Simulation summary

Sc2Te3 (No. 166) by DD-RSH-CAM with spin-orbit coupling -> calculated lowest direct band-to-band transition energy minus band gap in DD-RSH-CAM 0.90 eV
BaO6RhSrTa (No. 216) by DFT-r2SCAN -> shear modulus μ 101 GPa, elastic modulus (E) 256 GPa
NaTlCd2Te4 (I-42m) by r2SCAN+rVV10 -> magnetization M 0.00 Bohr magnetons per atom
H2MgO4Sn (No. 12) by r2SCAN+rVV10 -> magnetization M 0.00 Bohr magnetons per atom
PtGe (C2221) by DFT-r2SCAN -> energy relative to competing phases 29 meV/atom, DOS(E_F) 0.36 per eV per atom
Br2Cu3Se (No. 44) by DFT-r2SCAN -> heat of formation -0.30 eV/atom
CaSe5Si2 (No. 64) by DFT-r2SCAN -> bulk modulus B_0 25 GPa
KTi6Sb8 (P6/mmm) by DFT-r2SCAN -> D_calc 5.57 g/cm^3, energy relative to competing phases 41 meV/atom, cohesion energy 3.79 eV/atom, DOS(E_F) 0.53 per eV per atom
V4Cd2C3 (P-3m1), (0001) surface by DFT-r2SCAN -> workfunction 4.40 eV
Ni3O5Si (No. 12) by r2SCAN+U -> shear modulus μ 93 GPa, elastic modulus (E) 239 GPa
CsIr2As2 (I4/mmm) by r2SCAN+rVV10 -> D_calc 9.41 g/cm^3, energy relative to competing phases -106 meV/atom, cohesion energy 4.97 eV/atom, DOS(E_F) 0.25 per eV per atom
ordered Cd0.75Zn0.25Te (No. 215) by the Wannier-Mott model (on r2SCAN's masses and permittivity) (remark: by the Wannier-Mott model) -> calculated exciton binding energy included in the optical gap 0.02 eV